DFT results

Compound	Symmetry	System	Functional	Remark	m$_h$* (harmonic average over directions) [mₑ]
triclinic C$_{18}$H$_{16}$N$_2$O$_4$	P-1	at 1.5 GPa	r2SCAN+D3(BJ)-ATM	doubtful	4.072
tetragonal KIn$_3$As$_2$Se$_2$	P-4m2	-	SG4	-	0.504
rhombohedral MgMnSn$_2$O$_6$	R3	-	r2SCAN+rVV10	doubtful	2.793
2H-YCuO2	P63/mmc	+2.4% biaxial strain in the (10-10) plane, other dimensions held	LDA	doubtful	1.693